First-principles data

At the PET-MAD-S 1.6 (machine-learned potential) level, the Nb-Ru compound Nb5Ru in P4/mmm, no. 123 shows an elastic modulus C44 of 32.62 GPa, a Poisson's ratio νH in the Hill approximation of 0.364, a longitudinal sound velocity vl (polycrystalline) of 4.604 km/s, a S-wave velocity of the polycrystalline material of 2.131 km/s and a Debye temperature (elastic) of 276.2 K. At the GGA-PBEsol level, ordered Mg0.5Hg0.5S in R-3m, no. 166 shows an elastic modulus C44 of -0.59 GPa. According to PET-OMat-S (machine-learned potential), the Sr-Rh-Sn compound Sr2Rh3Sn in R-3m, no. 166 has an elastic modulus C44 of 27.52 GPa, a Poisson's ratio νH in the Hill approximation of 0.327, a longitudinal sound velocity vl (polycrystalline) of 4.117 km/s, a S-wave velocity of the polycrystalline material of 2.087 km/s and a Debye temperature (elastic) of 252.2 K. At the SevenNet-l3i5 (machine-learned potential) level, Ba4SSe3 in R-3m shows an elastic modulus C44 of 21.86 GPa, a Poisson's ratio νH in the Hill approximation of 0.283, a longitudinal sound velocity vl (polycrystalline) of 3.538 km/s, a S-wave velocity of the polycrystalline material of 1.946 km/s and a Debye temperature (elastic) of 194.7 K. According to MACE-MPA-0 (machine-learned potential), KSr2InBr6 (potassium strontium indium bromide) in R3, no. 146 has an elastic modulus C44 of 8.54 GPa, a Poisson's ratio νH in the Hill approximation of 0.345, a longitudinal sound velocity vl (polycrystalline) of 2.781 km/s, a S-wave velocity of the polycrystalline material of 1.351 km/s and a Debye temperature (elastic) of 131.9 K. At the HISS level, the W-Ir-Ti-Al compound WIrTiAl in F-43m, no. 216 shows an elastic modulus C44 of 133.0 GPa, a largest local spin magnetic moment μ_spin of 1.534 Bohr magnetons, a Poisson's ratio νH in the Hill approximation of 0.287, a longitudinal sound velocity vl (polycrystalline) of 5.555 km/s, a S-wave velocity of the polycrystalline material of 3.036 km/s and a Debye temperature (elastic) of 410.5 K. At the MACE-MPA-0 (machine-learned potential) level, Ta4SnC2As in P-6m2, no. 187 shows an elastic modulus C44 of 105.5 GPa, a Poisson's ratio νH in the Hill approximation of 0.296, a longitudinal sound velocity vl (polycrystalline) of 5.179 km/s, a S-wave velocity of the polycrystalline material of 2.790 km/s and a Debye temperature (elastic) of 376.0 K. According to PET-MAD-S 1.6 (machine-learned potential), the Sr-Ru-Ga compound SrRu2Ga3 in P6/mmm, no. 191 has an elastic modulus C44 of 73.09 GPa, a Poisson's ratio νH in the Hill approximation of 0.271, a longitudinal sound velocity vl (polycrystalline) of 4.976 km/s, a S-wave velocity of the polycrystalline material of 2.791 km/s and a Debye temperature (elastic) of 351.5 K.